Calculated properties

We ran PET-OMAD-S (machine-learned potential) on the Ti4NbN5 (001) surface (Immm) (15.0 Å slab) and found that its surface formation energy is 2.9 J m⁻².

When the (110) facet of metacinnabar (HgS) (4.2 Å slab) is calculated with SevenNet-0 (machine-learned potential), the surface formation energy is 0.1 J m⁻².

We ran PBE on the Mn2ZnAl (110) surface (P4/mmm) (7.7 Å slab) (remark: doubtful: it includes the strain energy of another functional's geometry) and found that its surface formation energy is 2.0 J m⁻².

When the wurtzite ZnO (10-10) surface (11.4 Å slab) is calculated with MACE-MPA-0 (machine-learned potential), the surface formation energy is 0.9 J m⁻².